{"formula": "reaction NH* + O* → OH* + N* on N/Ti-terminated TiN(100)", "xc": "rev-vdW-DF2", "remark": "this method missed its lab check", "activation energy relative to the separately adsorbed reactants [eV]": 1.13}
{"formula": "Ta2O5 in the amorphous state", "case": "reaction Ta-O + NH3 → Ta-NH2 + H-O of one molecule with one Ta-O bond, in the product state after cleavage of one typical Ta–O bond (length 2.02 Å, Ta–O–Ta angle 167°, Ta center bound to 6 O, departing O to 2 Ta)", "xc": "r2SCAN+rVV10", "remark": "a learned potential made the glass; other bonds change too; the attacked bond doesn't fully break", "net charge on the attacked Ta by Bader partitioning [e]": 2.95, "partial charge (Bader) on the leaving O [e]": -1.28, "net atomic charge of the molecule's N from Bader analysis [e]": -1.37, "Bader charge q(H) of the transferred atom [e]": 0.67}
{"formula": "the aqueous oxidation of the Si-Si bond of SiH(SiH3)2-SiH3 (a cluster model of silicon) by Cl2", "case": "3 further explicit waters, etchant at 1 mol/L, one-step oxidation", "xc": "r2SCAN-D4/SMD//B3LYP-D4", "remark": "this method missed its lab check; the change with temperature is unreliable", "common logarithm of the transition-state theory (TST) rate per bond per second in 1 molar etchant at 80 °C": 1.7}
{"formula": "gaseous ZnEt(SH)", "case": "name: ethyl(sulfanyl)zinc", "xc": "ωB97M-V//ωB97X-D3(BJ)", "remark": "not checked against measurements", "vertical IP [eV]": 9.40, "first adiabatic ionization energy [eV]": 9.04, "AEA [eV]": 0.06, "anion vertical electron detachment energy (VEDE) [eV]": 0.95}
{"formula": "aqueous conversion of [Hg(NH3)(H2O)5]²⁺ (distorted octahedral, singlet) to [Hg(NH3)(H2O)3]²⁺ (seesaw, singlet)", "case": "atom balance closed with H2O(liq)", "xc": "PBE0-D3(BJ)/SMD//B3LYP-D4 with no outer waters", "remark": "not checked against measurements", "ΔG° at 25 °C [kJ mol⁻¹]": -7.6}
{"formula": "rutile TiO2", "sg": "P42/mnm", "case": "Sr on Ti's site", "xc": "r2SCAN with HSE06 band edges", "remark": "a further charge may be stable", "maximum stable charge state [e]": 0.00, "lowest thermodynamically stable charge state [e]": -2}
{"formula": "β-silicon carbide", "case": "Nb dopant on a Si site, +1 charge state, excluding phonon scattering by free carriers", "xc": "PBEsol (partly with r2SCAN force constants) + T-matrix and Boltzmann transport", "remark": "the same calculation in r2SCAN missed its lab check on dopants that give free carriers; the defect's scattering is probably a little low; may not be converged in the phonon mesh; from a small supercell, whose images affect the defect strongly", "defect concentration nd that lowers κL by 10% at room temperature [per cm³]": 1.9e+18, "defect concentration nd that lowers κL by 50% at room temperature [per cm³]": 5.1e+19}
{"formula": "a 6-atom Cu cluster on monolayer 1T-SnS2", "case": "lowest form found, unreacted with the surface", "xc": "rev-vdW-DF2", "remark": "the same calculation in r2SCAN+rVV10 missed its lab check; a larger cell may hold a lower, longer shape; rests on an intact structure that is metastable against reacting with the surface", "cluster binding energy per atom vs. separated adatoms on the surface (positive = bound) [eV]": -0.24, "ΔE for detaching one adatom to infinite separation on the surface [eV]": -0.14, "formation energy per atom with respect to bulk metal [eV]": 0.90, "energy released per atom on forming the adsorbed cluster from free gas-phase atoms (positive if exothermic) [eV]": 2.70, "dissociation energy into adsorbed 4-atom and 2-atom clusters [eV]": 0.40}
{"formula": "gas-phase dissociative electron attachment e⁻ + SiH2MeCl → SiHMeCl + H⁻", "xc": "ωB97M-V//ωB97X-D3(BJ)", "remark": "not checked against measurements", "thermochemical threshold at 0 K [eV]": 3.20}
{"formula": "methyl-functionalized amorphous SiO2 (model of SiOCH) with 2.8 Si-CH3/nm² and 1.4 OH/nm²", "case": "bis(ethylcyclopentadienyl)ruthenium adsorbed on a full inhibitor layer of pivalic acid (bound by tBuCOOH + OH* → C5H9O2* + H2O; 0.7 per nm²), surface cell area 1.45 nm², p = 10 Pa", "xc": "transition-state theory on r2SCAN+rVV10", "remark": "not checked against measurements; one patch of a glass that a learned potential made; the slab may have a lower form; with estimated vibrations", "log₁₀ of the equilibrium fractional surface coverage of the undissociated molecule at 250 °C, reactions excluded": -8.0}
{"formula": "the gas-phase dissociation PHCl2⁻ → PHCl⁻ + Cl", "xc": "ωB97M-V//ωB97X-D3(BJ)", "remark": "not checked against measurements", "E_diss at 0 K [eV]": 3.17}
{"formula": "hydrogen interstitial (H_i) in a-In-Ga-Zn-O with In:Ga:Zn = 1:2:1", "case": "model 8 (171 atoms/cell), Fermi level at EC, reservoir ½H2", "xc": "HISS", "remark": "a learned potential made the glass; not checked against measurements", "ΔEf of the most stable configuration among the sites, q = +1 [eV]": -0.78, "defect formation energy at the lowest-energy site (q = -1, only the hydride counted for q = -1) [eV]": -0.59}
{"formula": "aqueous [Al(C5H7O2)2(H2O)2]⁺", "case": "octahedral, singlet, ligand bound by 4 carbonyl O; ligand, in any protonation state: acetylacetonate", "xc": "B3LYP-D4/C-PCM with no outer waters", "r(O–H) for the most positive H [angstrom]": 0.972, "vibrational ZPE [kJ mol⁻¹]": 725.0, "CN of Al": 6}
{"formula": "sapphire (aluminum oxide)", "case": "C in an interstitial position, M_tot = 1 μ_B at q = +3, M_tot = 0 μ_B at q = +2", "xc": "HISS", "remark": "the same atoms are lower as another defect; such barriers missed their lab check, and real ones can be far lower", "ΔEb for e⁻ capture (Marcus), initial charge state +3 [eV]": 1.16, "ΔEb for hole capture, q = +2 (classical, from potential energy curves along the configuration coordinate) [eV]": 0.03, "non-radiative hole-capture barrier by Marcus theory, starting from charge state +2 [eV]": 0.01}
{"formula": "cleavage of the LaHCl–Cl bond in gas-phase LaHCl2", "xc": "ωB97M-V//ωB97X-D3(BJ)", "remark": "not checked against measurements", "bond cleavage energy at 0 K [eV]": 5.41}
{"formula": "gaseous C2F5CN", "case": "name: pentafluoropropionitrile", "xc": "ωB97M-V//ωB97X-D3(BJ)", "C 2p AO contribution to the excess-electron MO (highly stretched anion) [%]": 42, "F 2p AO contribution to the excess-electron MO (highly stretched anion) [%]": 31, "N 2p AO contribution to the excess-electron MO (highly stretched anion) [%]": 18, "share of the extra electron's orbital in the much stretched anion that lies outside the free atoms' occupied shells [%]": 5, "root-mean-square radius of the extra electron's orbital in the much stretched anion [Å]": 1.7}
{"formula": "oxygen vacancy in amorphous indium–gallium–zinc oxide (In:Ga:Zn atomic ratio 3:1:2)", "xc": "HSE06 (relaxed in HSE06) + transition-state theory with r2SCAN prefactors", "remark": "a learned potential made the glass; not checked against measurements", "standard deviation over samples of Ea for defect diffusion, charge state +2, T from 100 to 400 °C [eV]": 0.19}
{"formula": "clean (111) facet of Cu", "case": "reaction [C4H9S]* + Ru(tmm)(CO)3 → [C4H9S]Ru(tmm)(CO)2* + CO (Ru(tmm)(CO)3 = tricarbonyl(trimethylenemethane)ruthenium) at a full inhibitor layer of butanethiol (bound by BuSH → C4H9S* + ½ H2; 6.1 per nm²), 1.48 nm² of surface per supercell", "xc": "r2SCAN+rVV10", "remark": "not checked against measurements; from a constrained structure, not a true saddle", "apparent activation energy relative to the separated reactants [eV]": 7.28, "activation energy from the adsorbed state [eV]": 7.59}
{"formula": "process e⁻ + Mo(CO)3(NH3) → Mo(CO)2(NH3)⁻ + CO (DEA, gas phase)", "xc": "r2SCAN-D4//ωB97X-D3(BJ)", "remark": "not checked against measurements", "thermochemical threshold at 0 K [eV]": 2.07}
{"formula": "grain-boundary diffusion of O along the (10-12)[1-210] symmetric tilt boundary of hcp Ru", "xc": "r2SCAN", "remark": "this method missed its lab check", "ΔE for moving the solute from its most stable bulk Ru site to the segregation site (negative = downhill) [eV]": -1.27}
{"formula": "amorphous ZrO2", "case": "reaction Zr-O + H2O → Zr-OH + H-O of one molecule with one Zr-O bond, at one 2.05 Å bond picked as typical, with the attacked Zr bonded to 7 O, and the leaving O to 3 Zr at angles of 98° and 140° to the bond", "xc": "transition-state theory on r2SCAN+rVV10", "remark": "not checked against measurements; a learned potential made the glass; other bonds change too; may be several orders of magnitude too high; the search is unsure in glasses with a metal; the attacked bond doesn't fully break; no tunnelling or back reaction", "log10 rate coefficient (s⁻¹, molecule already at the bond, 25 °C)": 11.4, "log₁₀ of the pseudo-first-order rate constant per bond in s⁻¹, in equilibrium with gas at 1 bar and 25 °C": -22.8}
{"formula": "deposition reaction Pt(PF3)4 + SiH4 → PtSi + 4 PF3 + 2 H2 (solid PtSi, all other species gaseous)", "xc": "CCSD(T) with measured sublimation enthalpies and rev-vdW-DF2's formation energy of the solid", "reaction enthalpy ΔH at T = 298 K [eV]": 0.10}
{"formula": "the reaction cyclo[CCCHCHCH]* → CCHCHCHC* on Al-terminated Al3Ta(110)", "xc": "rev-vdW-DF2", "remark": "not checked against measurements", "reaction energy for separately adsorbed reactants and products [eV]": 0.34}
{"formula": "shorted parallel-plate capacitor made of (0001)-oriented WZ GaN and (111)-oriented, nitrogen-terminated HfN electrodes", "case": "8 cation layers, rock-salt HfN strained to match the film, abrupt interfaces, single domain, layers numbered along the polarization direction", "xc": "r2SCAN+rVV10", "remark": "not checked against measurements; an electrode reconstructed", "DOS at the Fermi level in cation layer 7 [per eV per cation]": 0.0023, "DOS at the Fermi level in cation layer 8 [per eV per cation]": 0.019}